{"formula": "Ca3GaAlSi2 (calcium gallium aluminum silicide)", "sg": "Imm2", "xc": "r2SCAN", "density of states at the Fermi level [per eV per atom]": 0.24}
{"formula": "PdFr5O2Se", "sg": "P4/mmm", "xc": "r²SCAN+rVV10", "density of states at the Fermi level [per eV per atom]": 0.39}
{"formula": "Mg-Hf-Zr compound MgHfZr2", "sg": "R-3m", "xc": "r2SCAN", "density of states at the Fermi level [per eV per atom]": 1.05}
{"formula": "LaGdOs2P2O2", "sg": "P4mm", "xc": "r2SCAN", "density of states at the Fermi level [per eV per atom]": 0.19}
{"formula": "Sr2ZnTaO6", "sg": "P21/c", "xc": "r2SCAN", "density of states at the Fermi level [per eV per atom]": 0.33}
{"formula": "Au5Sb3 (gold antimonide)", "sg": "P4/mmm", "xc": "r2SCAN", "density of states at the Fermi level [per eV per atom]": 0.35}
{"formula": "Hf-Zn-In compound Hf4Zn2In5", "sg": "P2/m", "xc": "r2SCAN", "density of states at the Fermi level [per eV per atom]": 0.26}
{"formula": "Ti-Co-Zn compound Ti4Co2Zn5", "sg": "P2/m", "xc": "r2SCAN", "density of states at the Fermi level [per eV per atom]": 0.57}
{"formula": "Zr5ZnSn3", "sg": "P63/mcm", "xc": "r2SCAN", "density of states at the Fermi level [per eV per atom]": 0.67}
{"formula": "Ca2Pd6As (calcium palladium arsenide)", "sg": "C2/m", "xc": "r2SCAN", "density of states at the Fermi level [per eV per atom]": 0.43}
{"formula": "FrV2Cl8 (francium vanadium chloride)", "sg": "C2/m", "xc": "r²SCAN+U+rVV10", "density of states at the Fermi level [per eV per atom]": 0.64}
{"formula": "Rb4La3PaTe8 (rubidium lanthanum protactinium telluride)", "sg": "R-3m", "xc": "r²SCAN+rVV10", "density of states at the Fermi level [per eV per atom]": 0.34}